- monoclinic Zn6Te5S [Cm]: r²SCAN0 computed band gap 2.69 eV
- tetragonal Cs2TeCl2Br4 [I4/mmm], cell parameters taken from Rb2TeCl2Br4: HSE06 computed band gap 2.80 eV
- triclinic MnIn2S2Se2 [P1]: M08-HX computed band gap 4.34 eV
- rhombohedral ordered GaP0.6Sb0.4 [R3m]: PBEsol0 computed band gap 0.93 eV
- Ca2AuO2I [R-3m]: HSE06 computed band gap 3.10 eV
- trigonal Al6N2PAs3 [P3m1], cell parameters taken from Ga6N2PAs3: HSE06 computed band gap 0.00 eV
- trigonal TiTaGaC [P-3m1], +3% (0001) biaxial strain, out-of-plane dimension fixed: r²SCAN+SOC computed band gap 0.00 eV
- plattnerite (PbO2), ε_[100] = -1.5%, uniaxial: HSE06 computed band gap 0.34 eV [experiment: unstrained PbO2 (β, P42/mnm): optical gap 1.7 eV]